DFT results

At the r²SCAN with HSE06's shift level, non-crystalline Se$_{32}$Ge$_{27}$Sb$_{26}$Sn$_{15}$ (remark: a learned potential made the glass; this method failed a lab check: Tauc gap, between like materials) shows a calculated optical band gap E$_g$ from the Tauc plot of 0.392 eV.